First-principles data

formula	symmetry	case	method	remark	result	experimental value
NbCrP	Pnma	-	PBE	-	largest atomic magnetic moment 1.23 Bohr magnetons; μ_0M_s 0.40 T; spin polarization ratio at the Fermi energy (absolute value) 31 %; lowest energy among non-FM spin configurations, referenced to FM 9 meV per magnetic atom	-
Hg3TeO6	Ia-3	-	r2SCAN	-	magnetization M 0.00 μB/atom	-
BiGeAsO6	P312	-	HSE06	-	volume 11.8 Å³/atom	-
Zn2P2S6 (zinc phosphorus trisulfide)	P-1	spin polarization neglected	r²SCAN+rVV10	-	crystal density 3.00 g cm⁻³; cohesive energy 3.41 eV per atom	Zn2P2S6 (monoclinic, C2/m): density 3.207 g/cm³ (calculated from lattice parameters, X-ray)
SnI	R-3m	-	r²SCAN+rVV10	-	magnetization M 0.00 μB/atom	-
LiHgSbS3	Cc	-	r²SCAN+rVV10	without LO-TO splitting	highest Γ-point phonon frequency 350 cm⁻¹	-
NaMgBi	P63mc	-	r2SCAN	-	magnetization M 0.00 μB/atom	-
AgPbBiF8	I-4	-	r²SCAN, static, by perturbation theory	-	static powder d_eff 44.62 pm/V; largest zero-frequency second-harmonic coefficient d for co-polarized fields 60.97 pm/V	-